Simulation summary

formula	symmetry	case	method	remark	result
monoclinic Ag3AlGa2O6	C2/m, no. 12	-	r2SCAN+D3(BJ)	-	static dielectric constant κ 10
SrCoSi6	P4/mmm	-	DFT (r2SCAN)	-	electronic density of states near the Fermi level (within about 0.2 eV) 0.246 states/eV per atom
D019 Fe3Ga	-	-0.8% strain applied along the [0001] axis	hybrid DFT (HSE06)	doubtful; without LO-TO splitting	ω_max(Γ) 307 cm^-1
tetragonal NiAuAgIn	I-4m2, no. 119	-	hybrid DFT (HSE06)	-	bulk modulus 123 GPa
rhombohedral Cd3Zn4Se7	R3m, no. 160	-	r2SCAN+rVV10	-	calculated minimum direct energy gap 1.191 eV
Cr3Si-type Nb3Rh	-	-	DFT (r2SCAN)	-	Hill-averaged Poisson ratio 0.308; speed of sound (longitudinal, polycrystalline) 6.053 km/s; polycrystalline shear wave velocity 3.187 km/s; θ_D from the mean sound velocity 412.3 K
tetragonal MoRh	P4/mmm, no. 123	-	DFT (r2SCAN)	-	lattice constant a 2.727 angstrom; cell parameter along the c axis 3.894 angstrom; density 11.40 g cm⁻³; nearest-neighbor distance averaged over all atoms 2.727 angstrom; average nearest-neighbor distance around Rh (CN = 12) 2.736 angstrom
rhombohedral Sc2B	R-3m, no. 166	in the Y2B lattice	SOGGA	-	electronic density of states near the Fermi level (within about 0.2 eV) 1.003 states/eV per atom; mean carrier speed at the Fermi energy 2.009 10⁵ m/s